According to r²SCAN, the nickel ruthenium germanide NiRuGe$_{2}$ (Pmc2$_{1}$, orthorhombic) has an electron occupation of the 4p subshell per germanium atom of 2.7 and a germanium 4p band centre (filled states only, Fermi level at zero) of -3.73 eV. At the r2SCAN+rVV10 level, the lanthanum tin bromide LaSnBr$_{5}$ (P2$_{1}$/m, monoclinic) shows an electron occupation of the 5d subshell per lanthanum atom of 1.7, an electron occupation of the 4f subshell per lanthanum atom of 0.2, an occupied La 4f band centre relative to the VBM of -1.53 eV, an electron occupation of the 5s subshell per tin atom of 2.0, an occupied Sn 5s band centre relative to the VBM of -4.61 eV and an electron occupation of the 5p subshell per tin atom of 1.4. At the r²SCAN level, MgNi2-type Zn$_{2}$Ta shows a DOS at E$_{F}$ of 0.30 per eV per atom. At the r2SCAN+U shifted to the HSE06 gap level, the nickel scandium gallium oxide NiScGaO$_{4}$ (Imma, orthorhombic) shows a direct absorption onset at α = 1 μm⁻¹ of 4.96 eV, a calculated absorption onset energy minus bandgap of 0.90 eV, a direct absorption onset at α = 10 μm⁻¹ of 5.27 eV, a 589 nm absorption coefficient due to k-conserving transitions of 0.00 per μm and a theoretical maximum power conversion efficiency of a 0.5 μm thick solar cell from direct absorption of 0.0 %. According to r2SCAN+rVV10, BaIrSb2 (R-3m) has an average QTAIM charge of Ba of 1.21 e, an average QTAIM charge of Ir of -1.02 e and an average QTAIM charge of Sb of -0.09 e. According to r²SCAN, TaPd6Te (P4/mmm) has an interband contribution to ε$_{2}$ at 3 eV of 20 and an interband contribution to ε$_{2}$ at 5 eV of 8.2. According to r²SCAN, intermetallic LaAg$_{5}$Ga$_{2}$ (Immm, orthorhombic) has a heat of formation of -0.21 eV/atom. According to r2SCAN+U, the cerium actinium chromium oxide CeAc$_{2}$CrO$_{6}$ (Fm$\bar{3}$m, cubic) has a Ce 5d projected DOS at the Fermi level (states/eV per Ce atom) of 0.001, a Ce 4f projected DOS at the Fermi level (states/eV per Ce atom) of 1.60, a Cr 3d projected DOS at the Fermi level (states/eV per Cr atom) of 0.00, an Ac 6d projected DOS at the Fermi level (states/eV per Ac atom) of 0.052, an Ac 5f projected DOS at the Fermi level (states/eV per Ac atom) of 0.009 and an O 2p projected DOS at the Fermi level (states/eV per O atom) of 0.001.